{"compound": "orthorhombic PbZnO2", "space_group": "Pbca", "method": "HSE", "ΔHf [eV per atom]": -1.18}
{"compound": "Cs4HgCdSn2", "space_group": "P42/m", "method": "r²SCAN+rVV10", "ΔHf [eV per atom]": -0.29}
{"compound": "trigonal BS", "space_group": "P-3m1", "method": "optB86b-vdW", "ΔHf [eV per atom]": -0.46}
{"compound": "tetragonal Ge3Si", "space_group": "P-4m2", "method": "r²SCAN", "ΔHf [eV per atom]": 0.01}
{"compound": "tetragonal CsSr2LaNi8P8", "space_group": "P4/nmm", "method": "GGA-PBEsol", "ΔHf [eV per atom]": -0.82}
{"compound": "hexagonal Re2C", "space_group": "P63/mmc", "method": "r²SCAN", "ΔHf [eV per atom]": -0.09}
{"compound": "rhombohedral NiCuAl3Ge", "space_group": "R3m", "method": "r²SCAN", "ΔHf [eV per atom]": -0.30}
{"compound": "cubic NF3", "space_group": "P213", "method": "r²SCAN+rVV10", "ΔHf [eV per atom]": -0.56}
{"compound": "tetragonal MgHf2CoNi2Sb3", "space_group": "I-4m2", "method": "r²SCAN", "ΔHf [eV per atom]": -0.66}
{"compound": "Ba3CdCo2O6", "space_group": "C2", "method": "r²SCAN+U", "ΔHf [eV per atom]": -2.07}
{"compound": "BaTiO(TeO3)2", "space_group": "Ama2", "method": "r²SCAN+rVV10", "ΔHf [eV per atom]": -2.19}
{"compound": "rhombohedral Al4V2O11", "space_group": "R32", "method": "r²SCAN+D4", "ΔHf [eV per atom]": -2.93}
{"compound": "orthorhombic AlGeAs", "space_group": "Imm2", "method": "r²SCAN+rVV10", "ΔHf [eV per atom]": -0.30}
{"compound": "trigonal InSbSeS2", "space_group": "P3m1", "method": "optB86b-vdW", "ΔHf [eV per atom]": -0.40}
{"compound": "VOF3", "space_group": "P-421m", "method": "r²SCAN", "ΔHf [eV per atom]": -2.86}
{"compound": "tetragonal PbTh3O8", "space_group": "P4/nbm", "method": "HSE", "ΔHf [eV per atom]": -3.18}